[transition-state theory on r2SCAN+rVV10] amorphous SiO2 with 4.1 OH per nm², reaction [C4H12NSi]* + Ru(C6H6)(chd) → [C4H12NSi]Ru(C6H6)* + chd (Ru(C6H6)(chd) = (benzene)(1,3-cyclohexadiene)ruthenium) at a full inhibitor layer of bis(dimethylamino)dimethylsilane (bound by SiMe2(NMe2)2 + H* → SiC4H12N* + C2H7N; 2.1 per nm²), 1.45 nm² cell, gas at 10 Pa (remark: not checked against measurements; from a constrained structure, not a true saddle; one patch of a glass that a learned potential made; the separated products may be too high; the slab has a lower form; the true top may be higher; with estimated vibrations): log10 of the net rate per site in s⁻¹ at 150 °C, ignoring competing reactions = -31.8, log10 of the net rate per site in s⁻¹ at 250 °C, ignoring competing reactions = -26.0, log10 of the net rate per site in s⁻¹ at 350 °C, ignoring competing reactions = -22.1